DFT results

According to r²SCAN, Mn3YO5 in R-3m has a G-modulus of 45 GPa and a Young's modulus (Y) of 123 GPa.
According to r2SCAN+U, ordered CoI0.5Br1.5 in P2221 has a G-modulus of 6 GPa and a Young's modulus (Y) of 14 GPa.